With GGA-PBE, we obtain for FePt2Ni9 [P4/mmm] (+2% uniaxial strain along [001], other dimensions held) a mean distance to the nearest neighbour of 2.539 Å, a shortest distance from Ni to its first shell of neighbours of 2.516 Å and a longest distance from Ni to its first shell of neighbours of 2.641 Å.